DFT results

formula; theory; remark; barrier for replacement of a surface-layer atom by the adatom (exchange process) [eV]
one Al adatom on Al(111) with substitutional Co at x = 0.25 in the first atomic layer; PBEsol; "not checked against measurements; a lower route may have been missed; the adatom is partly embedded, or the surface buckles under it; the clean slab's structure differs between functionals; the added element's arrangement is assumed"; 1.218